Simulation summary

- NaFeSb₂O₆ (R3, No. 146): PET-OMat-S (machine-learned potential) (remark: not the ground state) G_Hill 35.17 GPa, polycrystalline Young's modulus (Hill) 82.91 GPa, elastic stiffness coefficient c11 161.1 GPa, elastic stiffness coefficient c12 61.45 GPa, elastic stiffness coefficient c13 13.42 GPa, elastic stiffness coefficient c33 29.60 GPa
- MgB₂Se₄ (I4/m, No. 87), fixed MgB₂S₄ cell: r²SCAN G_Hill 34.77 GPa, polycrystalline Young's modulus (Hill) 90.49 GPa, elastic stiffness coefficient c11 104.2 GPa, elastic stiffness coefficient c12 60.25 GPa, elastic stiffness coefficient c13 44.16 GPa
- LuIn₃ (Pm3̄m, No. 221): SevenNet-l3i5 (machine-learned potential) G_Hill 11.62 GPa, polycrystalline Young's modulus (Hill) 32.51 GPa, elastic stiffness coefficient c11 66.21 GPa, elastic stiffness coefficient c12 46.92 GPa, elastic stiffness coefficient c44 13.16 GPa, Voigt-Reuss-Hill Poisson ratio ν_VRH 0.398
- CaIn₂I₄ (C2/m, No. 12): GGA-PBEsol G_Hill 6.08 GPa, polycrystalline Young's modulus (Hill) 15.62 GPa, Voigt-Reuss-Hill Poisson ratio ν_VRH 0.283, aggregate compressional wave velocity V_P 2.054 km/s, transverse acoustic velocity v_T in polycrystalline form 1.129 km/s
- Y₃AlTe₆ (R3̄, No. 148): MACE-MPA-0 (machine-learned potential) G_Hill 17.94 GPa, polycrystalline Young's modulus (Hill) 45.67 GPa, elastic stiffness coefficient c11 57.63 GPa, elastic stiffness coefficient c12 18.21 GPa, elastic stiffness coefficient c13 21.45 GPa, elastic stiffness coefficient c33 65.08 GPa
- Cs₂LiMnH₆ (P3̄m1, No. 164): PET-OMat-S (machine-learned potential) G_Hill 11.01 GPa, polycrystalline Young's modulus (Hill) 27.24 GPa, elastic stiffness coefficient c11 34.33 GPa, elastic stiffness coefficient c12 11.08 GPa, elastic stiffness coefficient c13 2.19 GPa, elastic stiffness coefficient c33 57.18 GPa
- Mg₃STe₂ (Imm2, No. 44): PET-OMAD-S (machine-learned potential) G_Hill 13.51 GPa, polycrystalline Young's modulus (Hill) 36.38 GPa, Voigt-Reuss-Hill Poisson ratio ν_VRH 0.347, aggregate compressional wave velocity V_P 4.111 km/s, transverse acoustic velocity v_T in polycrystalline form 1.991 km/s, elastic Debye temperature θ_D 216.2 K
- ErAlSi₂ (P3̄m1, No. 164): PET-OMat-S (machine-learned potential) G_Hill 38.96 GPa, polycrystalline Young's modulus (Hill) 100.8 GPa, elastic stiffness coefficient c11 134.8 GPa, elastic stiffness coefficient c12 71.06 GPa, elastic stiffness coefficient c13 50.50 GPa, elastic stiffness coefficient c33 122.2 GPa
- Mo₃Pt₅ (Pmm2, No. 25): PET-OMat-S (machine-learned potential) G_Hill 101.1 GPa, polycrystalline Young's modulus (Hill) 266.4 GPa, Voigt-Reuss-Hill Poisson ratio ν_VRH 0.317, aggregate compressional wave velocity V_P 4.727 km/s, transverse acoustic velocity v_T in polycrystalline form 2.447 km/s, elastic Debye temperature θ_D 326.9 K
- In₄Al₃P₆Sb (R3m, No. 160): PET-OMAD-S (machine-learned potential) G_Hill 30.48 GPa, polycrystalline Young's modulus (Hill) 79.39 GPa, elastic stiffness coefficient c11 113.2 GPa, elastic stiffness coefficient c12 46.61 GPa, elastic stiffness coefficient c13 39.30 GPa, elastic stiffness coefficient c33 125.1 GPa
- Nb3Mo2VC2N4 (Cm): MACE-MPA-0 (machine-learned potential) G_Hill 145.7 GPa, polycrystalline Young's modulus (Hill) 383.5 GPa, Voigt-Reuss-Hill Poisson ratio ν_VRH 0.316, aggregate compressional wave velocity V_P 8.274 km/s, transverse acoustic velocity v_T in polycrystalline form 4.292 km/s, elastic Debye temperature θ_D 652.6 K
- Zr₃Te₂Se (R32, No. 155): GGA-PBEsol G_Hill 66.57 GPa, polycrystalline Young's modulus (Hill) 166.6 GPa, elastic stiffness coefficient c11 156.4 GPa, elastic stiffness coefficient c12 66.32 GPa, elastic stiffness coefficient c13 91.91 GPa, elastic stiffness coefficient c33 215.3 GPa
- Sr3NiNb2O9 (P-3m1): MACE-MPA-0 (machine-learned potential) G_Hill 71.71 GPa, polycrystalline Young's modulus (Hill) 183.8 GPa, elastic stiffness coefficient c11 236.5 GPa, elastic stiffness coefficient c12 93.38 GPa, elastic stiffness coefficient c13 89.76 GPa, elastic stiffness coefficient c33 240.2 GPa
- TiAg₂Al (Fm3̄m, No. 225): PET-OMat-S (machine-learned potential) G_Hill 26.80 GPa, polycrystalline Young's modulus (Hill) 74.64 GPa, elastic stiffness coefficient c11 122.0 GPa, elastic stiffness coefficient c12 112.9 GPa, elastic stiffness coefficient c44 68.99 GPa, Voigt-Reuss-Hill Poisson ratio ν_VRH 0.393
- LiNbFeSn (F-43m): PET-OMat-S (machine-learned potential) G_Hill 71.01 GPa, polycrystalline Young's modulus (Hill) 181.9 GPa, elastic stiffness coefficient c11 234.0 GPa, elastic stiffness coefficient c12 90.89 GPa, elastic stiffness coefficient c44 70.64 GPa, Voigt-Reuss-Hill Poisson ratio ν_VRH 0.281
- Sc₂NiAg (P4/mmm, No. 123): SevenNet-0 (machine-learned potential) G_Hill 20.77 GPa, polycrystalline Young's modulus (Hill) 57.54 GPa, elastic stiffness coefficient c11 113.5 GPa, elastic stiffness coefficient c12 66.47 GPa, elastic stiffness coefficient c13 71.88 GPa, elastic stiffness coefficient c33 105.1 GPa
- SrLiSeF (P4/nmm): DFT-LDA G_Hill 35.07 GPa, polycrystalline Young's modulus (Hill) 86.77 GPa, elastic stiffness coefficient c11 116.4 GPa, elastic stiffness coefficient c12 22.45 GPa, elastic stiffness coefficient c13 37.96 GPa
- Dy2Pd3ZnSi4 (P-4m2): MACE-MPA-0 (machine-learned potential) G_Hill 41.05 GPa, polycrystalline Young's modulus (Hill) 110.8 GPa, elastic stiffness coefficient c11 174.9 GPa, elastic stiffness coefficient c12 76.31 GPa, elastic stiffness coefficient c13 108.0 GPa, elastic stiffness coefficient c33 173.4 GPa
- SrCu₃InTe₄ (Ama2, No. 40): SevenNet-l3i5 (machine-learned potential) G_Hill 12.98 GPa, polycrystalline Young's modulus (Hill) 34.87 GPa, Voigt-Reuss-Hill Poisson ratio ν_VRH 0.344, aggregate compressional wave velocity V_P 3.036 km/s, transverse acoustic velocity v_T in polycrystalline form 1.482 km/s, elastic Debye temperature θ_D 162.8 K
- Ba2SbVN4 (P4mm): PET-MAD-S 1.6 (machine-learned potential) G_Hill 48.08 GPa, polycrystalline Young's modulus (Hill) 125.0 GPa, elastic stiffness coefficient c11 166.9 GPa, elastic stiffness coefficient c12 96.48 GPa, elastic stiffness coefficient c13 64.06 GPa, elastic stiffness coefficient c33 157.7 GPa
- Co2In (C2/m): MACE-MPA-0 (machine-learned potential) G_Hill 36.54 GPa, polycrystalline Young's modulus (Hill) 99.42 GPa, Voigt-Reuss-Hill Poisson ratio ν_VRH 0.360, aggregate compressional wave velocity V_P 4.302 km/s, transverse acoustic velocity v_T in polycrystalline form 2.011 km/s, elastic Debye temperature θ_D 278.0 K
- Cd₃BN₃ (P4/mmm, No. 123): SevenNet-l3i5 (machine-learned potential) G_Hill 24.55 GPa, polycrystalline Young's modulus (Hill) 67.58 GPa, elastic stiffness coefficient c11 149.3 GPa, elastic stiffness coefficient c12 67.79 GPa, elastic stiffness coefficient c13 61.10 GPa, elastic stiffness coefficient c33 142.8 GPa
- PbMg₄SSe₄ (R3m, No. 160): MACE-MPA-0 (machine-learned potential) G_Hill 34.66 GPa, polycrystalline Young's modulus (Hill) 86.96 GPa, elastic stiffness coefficient c11 100.0 GPa, elastic stiffness coefficient c12 37.46 GPa, elastic stiffness coefficient c13 36.71 GPa, elastic stiffness coefficient c33 109.7 GPa
- Al2ZrO5 (Cmcm): rigid-ion Morse (force field) G_Hill 76.11 GPa, polycrystalline Young's modulus (Hill) 202.7 GPa, Voigt-Reuss-Hill Poisson ratio ν_VRH 0.331, aggregate compressional wave velocity V_P 8.509 km/s, transverse acoustic velocity v_T in polycrystalline form 4.273 km/s, elastic Debye temperature θ_D 637.5 K